DFT results

H-adsorbed bixbyite-phase In₂O₃(111) (surface density 6.8 H nm⁻², no preadsorbed species), simulation cell with a 1.78 nm² cross-section parallel to the surface | r2SCAN+rVV10 (remark: a rebuilt layer, which a real surface needn't reach; electrons probably enter the slab's conduction band, so it's sensitive to the cell and method) | mean Bader charge (added H bonded to 1 O): 0.58 e | mean H-O bond length (added H bonded to 1 O): 0.965 Å
H-capped Si₀.₅Ge₀.₅(100)-(2×1) (one H per dimer atom) after uptake of 1.6 HCl per nm², simulation cell with a 1.23 nm² cross-section parallel to the surface | r2SCAN+rVV10 (remark: a rebuilt layer, which a real surface needn't reach; one random arrangement of the alloy) | mean Bader charge (added Cl bonded to 1 Si): -0.78 e | mean Cl-Si bond length (added Cl bonded to 1 Si): 2.079 Å
AlN(10-10), with one NH2 on each top Al and one H on each top N, after adsorbing 6.5 HCl per nm², simulation cell with a 0.93 nm² cross-section parallel to the surface | r2SCAN+rVV10 | mean Bader charge (added Cl held by hydrogen bonds alone): -0.79 e
initially bare rutile TiO2(110), after adsorbing 0.9 HCl per nm², 1.15 nm² cell | r2SCAN+rVV10 (remark: sensitive to the slab's thickness) | mean Bader charge (added Cl bonded to 1 Ti): -0.57 e | mean Cl-Ti bond length (added Cl bonded to 1 Ti): 2.271 Å